Within r²SCAN+rVV10, Na2AgScCl6 [R3, #146] is found to have an ab-plane effective electron mass of 2.4 m_e and an electron effective mass along c of 2.9 m_e.

Within r²SCAN+rVV10, Cs2PaIBr5 [I4mm, #107] is found to have an ab-plane effective electron mass of 15 m_e.

SrCa(OH)2Br2 [P3m1, #156] was studied in r2SCAN meta-GGA, where its ab-plane effective electron mass equals 0.38 m_e and its electron effective mass along c equals 0.36 m_e.

MgNbO3F [C2/m, #12] was studied in r2SCAN meta-GGA, where its electron m* (∥ b) equals 1.2 m_e, its electron effective mass at 23° from the c axis equals 6.6 m_e and its m_e* (9° from [101]) equals 8.3 m_e.

Mg2WMoO6 [P21/c, #14] was studied in r²SCAN+U, where its electron m* (∥ b) equals 1.2 m_e, its m_e* (14° from [10−1]) equals 1.4 m_e and its m_e* (22° from [101]) equals 3.4 m_e.

Within r²SCAN+rVV10, Cs3Hf2P5S18 [Cc, #9] is found to have an electron m* (∥ b) of 1.6 m_e and a m_e*[100] of 1.8 m_e.

BaAgF6 [P-1] was studied in r2SCAN meta-GGA, where its m_e* (5° from [101]) equals 4.1 m_e and its m_e* (17° from [11−1]) equals 12 m_e.

C18H4F10N2O [P1] was studied in r²SCAN+rVV10, where its effective electron mass at 2° to the a direction equals 1.4 m_e and its electron effective mass at 21° from the normal to the ac plane equals 36 m_e.